DFT results

SiCl$_{4}$ on the bare Ta-terminated θ-TaN(0001) surface, molecular adsorption, coverage 1.12 nm⁻²; r2SCAN+rVV10 (remark: the surface is metastable, as it has a lower form; at best metastable, as a reacted form is lower in r2SCAN+rVV10); shortest bond from adsorbate Cl to surface Ta: 2.69 Å; largest Δd(Si-Cl) on adsorption: 0.036 Å
adsorbed Cl atom on the bare (100) surface of TaC, coverage of 0.78 nm⁻²; vdW-DF2; shortest bond from adsorbate Cl to surface Ta: 2.45 Å
Cl$_{2}$ adsorbate on the clean (110) surface of tantalum, coverage 0.81 per nm², reacted: split into 2 × Cl (on Ta), 1 Cl-Cl bond opened; r2SCAN+rVV10; shortest bond from adsorbate Cl to surface Ta: 2.55 Å